Calculated properties

Task: estimate the PET-MAD-S 1.6 (machine-learned potential) result for trigonal TaNb₃W₂C₃ [P3m1, #156] (remark: without LO-TO splitting).
Answer: top zone-centre optical mode 620 1/cm

Task: estimate the r2SCAN+D3(BJ) result for bismuthinite (Bi₂S₃) [Pnma, #62] (-2.4% uniaxial deformation along [001], cell otherwise fixed) (remark: without LO-TO splitting).
Answer: top zone-centre optical mode 307 1/cm